Simulation summary

tetragonal CeGdO2Br2 in P4mm / HSE06 / calculated E_gap 3.38 eV
monoclinic BaAgInTe3 in P21/m / r2SCAN+rVV10 / shortest Ag–Ag distance 2.83 Å / nearest-neighbour bond length d(Ag–Te) 2.84 Å / nearest-neighbour bond length d(In–Te) 2.87 Å / nearest-neighbour bond length d(Ba–Te) 3.51 Å
monoclinic KTe2O6 in C2/m / r2SCAN shifted to the HSE06 gap / n(589 nm) for E ⊥ bc 1.95 / refractive index nb at 589 nm 2.04 / real part of the refractive index for E ∥ c at 589 nm 2.08
MgRhPt2 in Cmmm / r2SCAN / D(EF) with spin-orbit interaction 0.76 per eV per atom / spin-orbit-corrected cohesive energy E_coh 4.82 eV/atom
SnVCl6 in P-31c / r2SCAN+U+rVV10 / number of electrons in occupied 5s states per Sn atom 1.1 / DOS-weighted average of E − E_VBM over occupied Sn 5s states -9.34 eV / number of electrons in occupied 5p states per Sn atom 1.7 / number of electrons in occupied 3d states per V atom 3.6 / DOS-weighted average of E − E_VBM over occupied V 3d states -0.99 eV / number of electrons in occupied 3p states per Cl atom 5.4
tetragonal CaIrIn6 in P4/mmm / r2SCAN / average partial charge on calcium by Bader partitioning 1.40 e / average partial charge on iridium by Bader partitioning -1.33 e / average partial charge on indium by Bader partitioning -0.01 e
tetragonal Ru2ZrIn in P4/mmm / r2SCAN / E_form -0.46 eV/atom
orthorhombic BaSn2F11 in Cmmm / r2SCAN / average partial charge on barium by Bader partitioning 1.81 e / average partial charge on tin by Bader partitioning 2.86 e / average partial charge on fluorine by Bader partitioning -0.68 e
monoclinic Tl2ThI2Br4 in C2/m / r2SCAN+rVV10 / number of electrons in occupied 5p states per I atom 5.2 / DOS-weighted average of E − E_VBM over occupied I 5p states -0.82 eV / number of electrons in occupied 4p states per Br atom 5.3 / DOS-weighted average of E − E_VBM over occupied Br 4p states -1.63 eV
C16H10Fe4O12S4 in P-1 / r2SCAN+rVV10 / average partial charge on iron by Bader partitioning 0.79 e / average partial charge on hydrogen by Bader partitioning 0.05 e / average partial charge on carbon by Bader partitioning 0.74 e / average partial charge on oxygen by Bader partitioning -1.19 e / average partial charge on sulfur by Bader partitioning -0.30 e
tetragonal Mg2Au5Ga in I4/mmm / r2SCAN / principal EFG component Vzz at the Mg site 0.40 ×10²¹ V/m² / quadrupole asymmetry parameter for magnesium 0.45 / absolute value of the nuclear quadrupole coupling constant of magnesium 1.91 MHz / highest NQR transition frequency for Mg 0.553 MHz / principal EFG component Vzz at the Ga site 2.85 ×10²¹ V/m² / quadrupole asymmetry parameter for gallium 0.00
tetragonal Sr2Ir3AuSb4 in P-4m2 / r2SCAN / reflectivity (450 nm) 39 % / reflectivity (550 nm) 42 % / reflectivity (633 nm) 52 % / reflectivity (650 nm) 54 %
monoclinic Na2CePuBr8 in P2/m / r2SCAN+U / DOS effective mass md* of the conduction band 17 m0 / conduction band effective density of states Nc at 300 K 1.7e+21 cm^-3 / energy of the next same-spin conduction band above the lowest conduction band 0.20 eV / valence band DOS mass 20 m0 / valence-band effective DOS at 300 K 2.2e+21 cm^-3 / spacing between the uppermost valence band and the next one of like spin 0.11 eV
triclinic CaLa4Y4 in P-1 / r2SCAN / net spin moment 0.00 μB per atom
orthorhombic CsAc2F7 in Cmmm / r2SCAN / ΔE(VB1–VB2) 0.02 eV
tetragonal BaRhPdSi2 in I-4m2 / r2SCAN / resistivity–mean free path product along the worst axis 31.9 ×10⁻¹⁶ Ω m²